First-principles data

Crystal, Symmetry, Case, Method, Remark, Quadrupole coupling eQVzz/h of ⁷³Ge [MHz], Net spin on the atom (in its Voronoi cell) [electrons]
rutile GeO2, P42/mnm, "As on Ge's site next to F on O's site, charge +1, spin 1/2, about Cs symmetry, nucleus: Ge with 6 O at 1.84 to 1.93 Å, 2.84 Å from the atom with the most spin", PBEsol on HSE06 geometries, this charge is never the stable one, 18.5, 0.008